Task: estimate the r²SCAN+SOC result for neutral v_Au (3-fold site) in Sr2Au6Ge3 [P31m] (33-atom supercell, elemental reference states) (remark: doubtful: it includes the strain energy of another functional's geometry).
Answer: formation energy 1.23 eV

Task: estimate the HSE06 result for Ga2S2Te (010) [Cc] (slab thickness = 13.9 Å).
Answer: surface energy 0.54 J/m2

Q: What does r²SCAN+D3(BJ)-ATM give for N_S in tetragonal palladium sulfide (1/16 substitution)?
A: The calculated gap between filled and empty levels is 0.000 eV.

Q: What does rev-vdW-DF2 give for the (010) surface of AgH3NBr [P21/m] (14.8 Å film)?
A: The electron affinity is 3.00 eV.

Task: estimate the HSE06 result for Pd6AgBi [P4/mmm].
Answer: volume 16.3 Å³/atom

Task: estimate the r2SCAN result for neutral v_C (site 2 of 2) in Sc3TaNb2C6 [C2/m] (cell size N_atoms = 36).
Answer: density of states within about 0.4 eV of the Fermi level 0.197 states/eV per atom

Q: What does HSE06 give for Sc_Hf in HfRuGa5 [P4/mmm] (1/4 substitution)?
A: The substitution energy is -0.69 eV.

Q: What does PBEsol give for a (110) film of ScAuAgGa (about 9 Å thick, with Zn for the outermost Ag)?
A: The calculated band gap is 0.00 eV.